Within HSE06, a neutral O interstitial in K3TiTa2O9 (P-3m1) (30-atom cell) is found to have a D(E) averaged from about 0.4 eV below to about 0.4 eV above E_F of 0.168 states/eV per atom.
Within HSE06, a neutral S vacancy (site 1 of 3) in NbW3S6Se2 (P-6m2) (36-atom cell) is found to have a D(E) averaged from about 0.4 eV below to about 0.4 eV above E_F of 0.176 states/eV per atom.
A neutral vacant Pt site in SrMgPt2Sn (I-4m2) (25-atom host supercell) was studied in r2SCAN, where its avg. 1NN radial relaxation around the defect (+ outward, − inward) equals 0.024 Å and its displacement d_max of the most displaced host atom equals 0.158 Å.
BaCuSn(110) surface (C2/m) (8.3-Å-thick slab) was studied in optB86b-vdW, where its workfunction equals 3.92 eV.